formula; space group; system; functional; remark; result; measured
PbCaFeTaO6; No. 216; under 9 GPa; LAK; -; theoretical band-gap energy 0.0 eV; -
Na2HfMoO6; R3; -; PBE; doubtful: it includes the strain energy of another functional's geometry; ΔH_f -2.4 eV/atom; -
InScSTe2; -; two-dimensional structure, +1% in-plane biaxial strain; HSE06; -; theoretical band-gap energy 0.9 eV; -
HfTa3C4; C2/m; -; PET-OMat-S (machine-learned potential); -; volume 12 Å^3/atom; -
Ag2NiSn; No. 6; -; PBE; -; average distance from the Ni site to its 12 nearest neighbors 2.901 angstrom; -
Al2PAs; No. 160; -; SCAN; -; theoretical band-gap energy 1.7 eV; -
Zr2WHfSe8; -; sheet; PBEsol; doubtful: the average over energy may be far from the value at the Fermi level itself, and can even change the other way; N(E) within ~0.2 eV of E_F 0.527 states/eV per atom; -
Ga8P5As3; Pm; +1% biaxial strain in the (100) plane; HSE06@PBE; -; theoretical band-gap energy 1.6 eV; -
AlB3N2Sb2; Cm; -; PET-MAD-S 1.6 (machine-learned potential); -; volume 13 Å^3/atom; -
InAlN2; No. 156; -; PBEsol; -; compression modulus 162 GPa; -
Bi2RuFeO6; No. 146; biaxial ε_∥ = +1%, (0001) plane; PBEsol; doubtful; spin polarization ratio near the Fermi energy 43.55 %; -
Ru2Co4NiPt; No. 10; biaxial ε_∥ = -1.5%, (010) plane; MACE-MPA-0 (machine-learned potential); -; volume 12 Å^3/atom; -
TiMoN2F4; Amm2; -; PBE+D3(BJ); doubtful; conduction-band effective mass 0.64 m₀; -
Cd3SnS2Te2; No. 123; under 2 GPa; PBEsol; -; theoretical band-gap energy 0.0 eV; -
MgMnTi4O8; No. 216; -; PBEsol; -; "crystal density 4.400 g/cc; average nearest-neighbour interatomic distance 1.978 angstrom; lattice constant a 8.443 angstrom; average distance from the Mn site to its 4 nearest neighbors 1.942 angstrom"; -
BaSrHfTiO6; No. 129; biaxial ε_∥ = -2.25%, (001) plane; PBEsol; -; volume 13 Å^3/atom; -
Li2BiSbTe4; No. 51; -; PET-OMAD-S (machine-learned potential); -; volume 28 Å^3/atom; -
InAl2Bi3; No. 156; -; PBEsol; -; "crystal density 6.487 g/cc; average nearest-neighbour interatomic distance 2.772 angstrom; lattice constant a 4.583 angstrom; cell parameter along the c axis 11.20 angstrom; average distance from the Bi site to its 4 nearest neighbors 2.805 angstrom"; -
Pb3HfTi2O9; P4/mmm; -; MACE-MPA-0+D3(BJ) (machine-learned potential); -; min. optical phonon freq. at Γ (imag. as negative) -182.9 cm^-1; -
InGa5P3As3; No. 6; uniaxial [001] strain of +3%; PBE0@PBE; -; theoretical band-gap energy 2.0 eV; -
ScAlO3 (scandium aluminate); No. 155; -; MACE-MPA-0 (machine-learned potential); -; "Hill shear modulus 97.54 GPa; Hill Young's modulus E_H 249.9 GPa; elastic stiffness coefficient c11 350.8 GPa; elastic stiffness coefficient c12 144.8 GPa; elastic stiffness coefficient c13 108.7 GPa; elastic stiffness coefficient c33 297.8 GPa"; ScAlO3 (perovskite, Pnma): shear modulus = 140 GPa (isotropic aggregate value)
MnFeNiO4; No. 74; under 2.5 GPa; CHGNet 0.3.0 (machine-learned potential); -; volume 11 Å^3/atom; -
AlB2N2P; No. 8; -; rVV10; -; ΔH_f -0.6 eV/atom; -
BiSbSTe2; No. 160; -; PBE0@PBE; -; theoretical band-gap energy 1.1 eV; -